{"formula": "La2Ir4RhGe3", "sg": "P-4m2", "case": "neutral La vacancy, 30-atom cell", "xc": "SCAN+rVV10", "density of electronic states g(E) within roughly 0.4 eV on either side of the Fermi level [states/eV per atom]": 0.566}
{"formula": "tetragonal AlZn4Cu4", "sg": "I4/mmm, no. 139", "case": "(110) face, 11.0-Å-thick slab", "xc": "DFT (PBEsol)", "workfunction [eV]": 4.51}
{"formula": "Fe3Te8", "sg": "R-3", "xc": "DFT (PBEsol)", "density of electronic states g(E) within roughly 0.4 eV on either side of the Fermi level [states/eV per atom]": 0.709, "spin polarization P close to the Fermi level [%]": -24.85, "highest spin magnetic moment among all atomic sites [Bohr magnetons]": 0.466}
{"formula": "rhombohedral HfMgO3", "sg": "R-3, no. 148", "xc": "r2SCAN meta-GGA", "remark": "doubtful", "hole effective mass m_h* harmonically averaged over directions [m_e]": 2.145}
{"formula": "triclinic Pd2Ni6PtFeMn2", "sg": "P1, no. 1", "xc": "DFT (PBEsol)", "mean atomic volume [Å³ per atom]": 12.0}
{"formula": "trigonal Cd2Pb4Se5Te", "sg": "P-3m1, no. 164", "case": "(10-10) face, 11.0-Å-thick slab", "xc": "r2SCAN meta-GGA", "ionization potential [eV]": 5.30}
{"formula": "hexagonal CuAuBa2As2", "sg": "P-6m2, no. 187", "xc": "r2SCAN+D3(BJ)-ATM+SOC", "density of electronic states g(E) within roughly 0.2 eV on either side of the Fermi level [states/eV per atom]": 0.070}
{"formula": "rhombohedral In4Ni2Mg", "sg": "R-3m, no. 166", "case": "(10-11) face, 11.1-Å-thick slab", "xc": "r2SCAN meta-GGA", "workfunction [eV]": 3.95}